Compound  Symmetry  Theory  Result
DyNi2B2C (dysprosium nickel borocarbide)  #139  r²SCAN  distance between the nearest boron and carbon atoms 1.49 Å; distance between the nearest nickel and boron atoms 2.07 Å; distance between the nearest dysprosium and carbon atoms 2.49 Å
MgAu8Al2  P-1  r²SCAN  distance between the nearest gold and aluminum atoms 2.57 Å; distance between the nearest magnesium and gold atoms 2.81 Å